First-principles data

NaLi2Br3 [Cmc21, No. 36] by DD-RSH-CAM with spin-orbit coupling => computed excess of the least direct gap over the band gap by DD-RSH-CAM 0.00 eV
GeO2 [I-42d, No. 122] by DD-RSH-CAM with spin-orbit coupling => computed excess of the least direct gap over the band gap by DD-RSH-CAM 0.20 eV
CaSiN2 [I-42d, No. 122] by DD-RSH-CAM => computed excess of the least direct gap over the band gap by DD-RSH-CAM 0.22 eV
Na2ZnSiS4 [I-4, No. 82] by DD-RSH-CAM with spin-orbit coupling => computed excess of the least direct gap over the band gap by DD-RSH-CAM 0.00 eV